First-principles data

Task: estimate the DD-PBE0 on HSE06 geometries result for a Co atom occupying an Al lattice site in wurtzite AlN (charge -2, spin 1, about C1 symmetry, nucleus: Al with 4 N at 1.81 to 1.94 Å, 3.01 Å from the atom with the most spin).
Answer: ²⁷Al quadrupolar coupling constant -8.13 MHz and ∫(ρ↑ − ρ↓) dV over the atom's Voronoi cell -0.004 electrons